{"formula": "H4CuBO4Cl", "sg": "P4/n", "xc": "DFT-PBEsol", "largest spin moment on one atom [μB]": 0.672}
{"formula": "Rh2NiSn", "sg": "Fm-3m, #225", "case": "Cu_Ni, 1 in 8", "xc": "DFT-r2SCAN", "largest spin moment on one atom [μB]": 1.012}
{"formula": "m-GaTe", "case": "Ni_Ga (site 1 of 3), 1 in 18", "xc": "DSH", "largest spin moment on one atom [μB]": 1.672}
{"formula": "CuMnGaS3", "sg": "P1, #1", "xc": "DFT-HSE06", "largest spin moment on one atom [μB]": 4.414}
{"formula": "CaMnF6(1 0 0)", "sg": "C2/m, #12", "case": "11.7 Å film", "xc": "DFT-HSE06", "largest spin moment on one atom [μB]": 2.642}
{"formula": "YGe2NbO8", "sg": "I-4m2, #119", "case": "Fe_Ge (site 1 of 2), 1 in 6", "xc": "DFT-r2SCAN", "largest spin moment on one atom [μB]": 3.270}
{"formula": "PbFCl-type TbOCl(1 0 0)", "case": "3.9 Å film", "xc": "DFT-PBEsol", "largest spin moment on one atom [μB]": 5.762}
{"formula": "Rb2RhCo2S4(1 1 0)", "sg": "Fmmm, #69", "case": "4.9 Å film", "xc": "DFT-PBEsol", "largest spin moment on one atom [μB]": 1.764}
{"formula": "MnNiSe2O8", "sg": "P-3m1, #164", "xc": "PBEsol+SOC", "remark": "not the ground state", "largest spin moment on one atom [μB]": 4.525, "largest orbital moment on one atom, in size [μB]": 0.183}
{"formula": "VNbO4(0 1 0)", "sg": "Pbcn, #60", "case": "17.2 Å film", "xc": "DFT-HSE06", "largest spin moment on one atom [μB]": 1.602}
{"formula": "Sr4HgSn2", "sg": "R-3m, #166", "case": "Bi_Sn, 1 in 8", "xc": "MS1", "largest spin moment on one atom [μB]": 0.021}
{"formula": "Cs4IrSO3", "sg": "Cm, #8", "xc": "DFT-HSE06", "largest spin moment on one atom [μB]": 0.458}
{"formula": "K3HWOS4", "sg": "Pmn21", "case": "P substituting for S (site 2 of 3), 1 in 16", "xc": "DFT-HSE06", "remark": "doubtful: two programs disagree under PBEsol", "largest spin moment on one atom [μB]": 0.114}
{"formula": "fergusonite GdNbO4", "xc": "DFT-PBEsol", "largest spin moment on one atom [μB]": 6.874}
{"formula": "Cs2AuMnBr6(1 0 0)", "sg": "I4/mmm, #139", "case": "7.7 Å film", "xc": "r²SCAN+rVV10", "largest spin moment on one atom [μB]": 3.924}
{"formula": "Sn6SiO8", "sg": "F-43m, #216", "case": "Bi_Si, 1 in 4", "xc": "DFT-r2SCAN", "largest spin moment on one atom [μB]": 0.014}